Simulation summary

| Crystal | Space group | System | Functional | Remark | Result |
|---|---|---|---|---|---|
| 1T-HfS2 | P-3m1 | Er on Hf's site, in the growth that favours it most, with chemical potentials relative to the elements of -5.71 eV for Er and -5.1 eV for Hf | r²SCAN+rVV10 with HSE06 band edges | the guest's 4f shell is frozen; not checked against measurements | formation energy with Fermi level at valence band top (charge +1) 2.07 eV; formation energy with Fermi level at valence band top (charge -1) 1.47 eV; formation energy with Fermi level in mid gap 0.54 eV |
| sapphire (Al2O3) | - | nearest-neighbor Mg_Al–Zn_Al pair, charge 0, spin 1, about C1 symmetry, nucleus: O with 3 Al at 1.85 to 1.98 Å and 1 Zn at 1.93 Å, 2.89 Å from the atom with the most spin | hybrid DFT (HSE06) | - | isotropic ¹⁷O hyperfine coupling a -11.2 MHz; axial ¹⁷O hyperfine coupling b (A∥ = a + 2b) -13.7 MHz; quadrupole coupling eQVzz/h of ¹⁷O -4.48 MHz; field-gradient asymmetry η 0.68; net spin on the atom (in its Voronoi cell) 0.163 electrons; net s spin on the atom (in its PAW sphere) 0.004 electrons |
| amorphous multicomponent oxide with In, Ga and Zn cations in a mole ratio of 3:2:1 | - | Zn atom (bonded to 4 O; 3.76 Å from the defect) at interstitial H (charge -1; as H on metal; nearest metals Ga at 1.6 Å, In at 2.3 Å, Zn at 2.7 Å, In at 2.8 Å and In at 3.3 Å) | DFT (r2SCAN) | such values missed their lab check; a learned potential made the glass; usually not the lowest form at this charge | quadrupole coupling C_Q of ⁶⁷Zn 46.0 MHz; field-gradient asymmetry η 0.57 |
| quartz (O2Si) | P3221, #154 | nearest-neighbor C_O–Cu_i pair, charge +2, spin 1/2, about C1 symmetry, nucleus: Si with 3 O at 1.57 to 1.68 Å and 1 C at 1.84 Å, 1.84 Å from the atom with the most spin | hybrid DFT (HSE06) | may be spin-contaminated; the isotropic part lacks core polarization | principal ²⁹Si hyperfine value (smallest in size) 24.3 MHz; principal ²⁹Si hyperfine value (middle in size) 29.5 MHz; principal ²⁹Si hyperfine value (largest in size) 32.3 MHz |
| (0001) face of beta-Si3N4 carrying 6.0 NH2 and 6.0 NH groups per square nanometer | - | etch step (*N)2(*NH)SiF + HF(g) + H2O(g) → (*N)2SiF2···*NH2 + H2O(g) (HF adding across the Si-N back bond (to *NH), with H2O as the proton's relay; biaxially strained by -2%), simulation cell of 1.44 nm² | transition-state theory on HSE06-D3(BJ)//r²SCAN+rVV10 with a CCSD(T) cluster correction | r2SCAN+rVV10 missed its lab check on barriers; other bonds change too; the products lie above the transition state | log10 of the rate constant of crossing the barrier in s⁻¹ (from the adsorbed state, 25 °C) -13.8; log10 of the rate constant of crossing the barrier in s⁻¹ (from the adsorbed state, 250 °C) -2.6; log10 of the rate constant of crossing the barrier in s⁻¹ (from the adsorbed state, 600 °C) 3.3 |
| Si dangling-bond defect of the Si_2O≡Si type near the interface of Al2O3 on Si(001) | - | 0.6 Å into the Si from interface 1, the upper (001) face of Si against Al2O3, total charge 0, reaction: Si-H + NH3 → Si-NH2 + H2 | r²SCAN+rVV10 | one path at one site in one model; the bonds that change differ from those named; not checked against measurements | forward barrier 1.00 eV |
| amorphous InZnO_x (In/Zn = 1/5) | - | Zn atom (neighbours O at 1.92, 1.96 and 1.97 Å; nearest metal Zn at 2.91 Å; 4.09 Å from the defect) at an O vacancy holding one H (charge 0; as H on metal; the missing O was bonded to 1 In and 3 Zn; nearest metals Zn at 1.9 Å, Zn at 2.2 Å, Zn at 2.2 Å, In at 2.7 Å and Zn at 3.1 Å) | HSE06 on r²SCAN geometries | not checked against measurements; a learned potential made the glass; it may ionize in a larger cell; the isotropic part lacks core polarization; this form is never the stable one in HSE06 | isotropic ⁶⁷Zn hyperfine coupling 156 MHz; principal ⁶⁷Zn hyperfine value (smallest in size) 148 MHz; principal ⁶⁷Zn hyperfine value (middle in size) 151 MHz; principal ⁶⁷Zn hyperfine value (largest in size) 170 MHz |
| the aqueous oxidation of the Si-Si bond of SiHF-Si on an edge of a ten-atom cage cut from silicon and capped with H, as on a (100) face (a cluster model of silicon) by ClO⁻ | - | 3 further explicit waters, etchant at 1 mol/L, multistep oxidation | B3LYP-D4/C-PCM | this method missed its lab check; only the oxidant's O transfer was searched, and its Cl transfer may be much faster | Gibbs energy rise at 25 °C (between the two points that set ωB97M-V's barrier) 45.2 kJ/mol |
| nitrogen on the oxygen site near the interface of a-Al2O3 on a-In3GaZn2O8 | - | z = 0.1 Å into a-In3GaZn2O8 (z = 0 at interface 1), bonding neighbors: 1 Al, 1 Ga, 1 In | HISS | one site in one model; a metastable level in HSE06; the glass itself may hold the carrier; the same calculation in HSE06 missed its lab check | transition level above valence band of amorphous In3GaZn2O8 (0/-1) 2.32 eV |
| near-interface V_Ga, fully strained (pseudomorphic) In0.5Ga0.5As on InP(001) | - | 5.2-Å depth into In0.5Ga0.5As relative to interface 1, bonded to 4 As atoms | HISS | one site in one model; a metastable level in HSE06; the defect moves or rebonds away from this site; the same calculation in HSE06 missed its lab check | transition level above valence band of In0.5Ga0.5As (+3/+2) 0.39 eV |
| the gas-phase oxidative addition RhCl3 + HF → RhHCl3F | - | - | PW6B95-D3(BJ)//ωB97X-D3(BJ) | the same calculation in ωB97M-V missed its lab check on activation energies; a ground state's spin is unsure; part of the path wasn't followed, so the barrier may be higher | activation enthalpy at 298 K (from separated reactants, triplet path) 161.5 kJ/mol |
| SiHCl3 adsorbed on Si-terminated PtSi(011) (axes b < a < c) precovered with 3.8 PF3 per nm² | - | 1.58 nm² cell | optB88-vdW//rev-vdW-DF2 | the same calculation in rev-vdW-DF2 missed its lab check on clean surfaces; the layer has a lower arrangement that the search missed | adsorption energy (negative if bound) -0.67 eV; change in adsorption energy from the clean surface (positive if weaker) -0.18 eV |
| three-pulse thermal ALD process for Mo5Si3 with MoF5 first, SiHCl3 second and H2 third on Si-terminated Mo5Si3(110) | - | doses: 10 Pa for 2 s then 100 Pa for 10 s then 100 Pa for 10 s, with 5 s purges | a mean-field microkinetic model on RPBE//rev-vdW-DF2 (worse than guessing on published processes) | this model missed its lab check; growth from the precursor alone may be false; saturation is unsure, as dense layers rebuild the surface; no growth of Mo5Si3; that may be false, as this functional puts deposition too far uphill | net Mo growth per cycle (400 °C) -0.081 atoms/nm²; net Si growth per cycle (400 °C) -0.048 atoms/nm² |
| cubic Ir | Fm-3m, #225 | brittle cleavage on a (111) plane containing an interstitial boron layer, B coverage 3.91 atoms nm⁻² or 1 per 4 primitive 1×1 cells, no net cell charge, cleavage through a 2.22 Å interlayer gap, B on the relaxed free surface after separation | DFT (r2SCAN) | - | work function (of the face with B) 5.5 eV |
| H-terminated Si0.5Ge0.5(100)-(2×1) (one H per dimer atom) | - | surface Si atom (bonded to 2 Ge, and to N of the adsorbate; level with the adsorbate-free surface's top heavy atom) beside intact adsorbed NH, surface coverage 0.82 nm⁻² | r²SCAN on r²SCAN+rVV10 geometries | one random arrangement of the alloy; at best metastable, as a reacted form is lower; a bond of the surface opens | Bader charge of Si (ground state) 1.38 e; Bader charge of Si (with the core hole, counting its charge) 0.78 e |
| fluorinated wurtzite ZnO (10-10) surface with an F coverage of 11.9 nm⁻² | - | ligand transfer F* + Sn(CH3)4 → CH3* + SnF(CH3)3, which hands CH3 to a top Zn atom (originally bonded to 4 F and 1 O), surface area of 1.34 nm² per cell | rev-vdW-DF2//r²SCAN+rVV10 | r2SCAN+rVV10 missed its lab check on barriers; the surface is metastable, as it has a lower form | activation barrier (from the adsorbed state) 0.77 eV; transition-state energy (relative to the separated reactants) 0.40 eV; reverse barrier (from the adsorbed products) 0.80 eV |
| amorphous multicomponent oxide with In, Ga and Zn cations in a mole ratio of 1:2:1 | - | Ga atom (with a share of the trapped electrons; neighbours O at 1.88, 1.92 and 1.98 Å; nearest metal Ga at 2.47 Å; 1.63 Å from the defect) at an O vacancy (charge 0; the missing O was bonded to 1 In and 2 Ga; nearest metals Ga at 1.6 Å, Ga at 1.6 Å, In at 2.9 Å, Ga at 3.1 Å and Zn at 3.1 Å) | HSE06 on r²SCAN geometries | such values missed their lab check; a learned potential made the glass | quadrupole coupling C_Q of ⁷¹Ga -28.4 MHz; field-gradient asymmetry η 0.84 |
| aqueous [Ba(C4H4O6)(H2O)6] | - | distorted tricapped trigonal prismatic, singlet, ligand bound by 2 alcohol OH and 1 carboxyl O, protonated at coordinated alcohol O ×2; ligand, in any protonation state: L-tartrate | ωB97M-V/SMD//B3LYP-D4 with no outer waters | - | HOMO energy -9.670 eV; LUMO energy (may be a diffuse state) 0.321 eV; continuum solvation energy -353.0 kJ/mol; dipole moment 30.81 D |
| amorphous InGaZnO4 with 6.9 OH per nm² | - | band of the Hf-O stretch of O bonded to Ga and Hf (mixed with the Ga-O stretch of O bonded to Ga and Hf; one mode per cell) at the reacting site after the step O-H* + HfCl4 → O-HfCl3* + HCl, 1.2 nm² cell | rev-vdW-DF2 | not checked against measurements; one small patch, and a learned potential made the glass; the product may have lower forms | infrared intensity (per cell, field normal to the surface) 74 km/mol |
| CH3CH2I* → CH2CH2I* + H* step on ruthenium(0001) carrying 3.1 preadsorbed N,N'-dimethylacetamidinate (Me-amd) ligands per nm² | - | 1.59 nm² cell, Me-amd: N,N'-dimethylacetamidinate | RPBE//rev-vdW-DF2 | only an estimate, as no saddle converged; a reactant or product has no intact minimum; further bonds break past the saddle; the reactant is unbound in this method, so this means little | activation barrier from the adsorbed reactant 1.17 eV |
| amorphous GaZnO_x (Ga/Zn = 1/1) | - | O atom (bonded to 2 Ga and 1 Zn; 3.32 Å from the defect) at an O vacancy holding two H (charge +2; as one H on metal and a hydroxyl; the missing O was bonded to 2 Ga and 1 Zn; nearest metals Ga at 1.9 Å, Ga at 1.9 Å, Ga at 3.5 Å, Zn at 3.8 Å and Ga at 3.8 Å) | LAK on r²SCAN geometries | such values missed their lab check; a learned potential made the glass; includes a lasting rearrangement of the glass; the sign means little, as η is near 1 | quadrupole coupling C_Q of ¹⁷O -4.76 MHz |
| CO adsorbed on bare diamond(100), with symmetric dimers (2×1) | - | coverage 0.99 per nm², intact | r²SCAN+rVV10 | a lower magnetic state wasn't used | deformation energy of the surface 1.11 eV; deformation energy of the adsorbate 0.17 eV; interaction energy of the deformed adsorbate and surface -2.77 eV; nonlocal dispersion term of the adsorption energy -0.15 eV; zero-point energy change on adsorption 0.12 eV; highest harmonic wavenumber of the adsorbate 1907 cm-1 |
| the aqueous cleavage of the Si-O bond of Si(OH)F2-OSiH3 (a cluster model of SiO2) by acid hydrolysis with H3O⁺ | - | 1 further explicit water, etchant at 1 mol/L, associative path | ωB97M-V/SMD//B3LYP-D4 | this method missed its lab check; with so few waters the separated reactants lie too high, so the etchant seems too reactive | electronic energy of the reactant complex relative to the separated reactants -23.1 kJ/mol; electronic energy of the first transition state relative to the separated reactants (Si-O forms) 3.0 kJ/mol; electronic energy of the first intermediate relative to the separated reactants (adduct) -2.3 kJ/mol; electronic energy of the second transition state relative to the separated reactants (H transfer) 38.8 kJ/mol; electronic energy of the second intermediate relative to the separated reactants (adduct) 21.2 kJ/mol; electronic energy of the third transition state relative to the separated reactants (Si-O breaks and H transfer) 28.3 kJ/mol |
| P42/nmc tetragonal HfO2, Gd on 6.25% of cation sites, compensating O vacancies on 1.56% of O sites | - | epitaxially strained to the (111) plane of the polar phase at -2% biaxial strain, in its own lowest-energy orientation, single Hf30Gd2O63 SQS | DFT (r2SCAN) | the same calculation in r2SCAN+rVV10 missed its lab check; the tetragonal cell is distorted, and is tetragonal only on average | energy relative to the polar Pca21 film 0.3 meV per formula unit |